Calculated properties

r2SCAN+rVV10 predicts that ordered Cs0.6Li0.4I in Imm2, orthorhombic has a main component Vzz of the EFG tensor at Li of 0.037 ×10²¹ V/m², an EFG asymmetry parameter η at the Li site of 0.96, an absolute value of eQV_zz/h at the lithium nucleus of 0.035 MHz and a highest-frequency Li NQR line of 0.020 MHz. r²SCAN predicts that Mg3IrGa3 in C2/m has a density of states at the Fermi energy of 0.34 per eV per atom. r²SCAN predicts that SrCo2Al9 in P6/mmm, hexagonal has a ρ × λ (worst axis) of 43.1 ×10⁻¹⁶ Ω m². r2SCAN+U predicts that Ca4MnFe3O10 in P21/c, monoclinic has a formation enthalpy of -2.50 eV per atom.